First-principles data

crystal	space group	method	Δn(ω→0) in the IPA	independent-particle refractive index in the long-wavelength limit
MgCdSn2P4	I-42m	r2SCAN with independent particles and r2SCAN's gap, at long wavelengths	0.025	3.15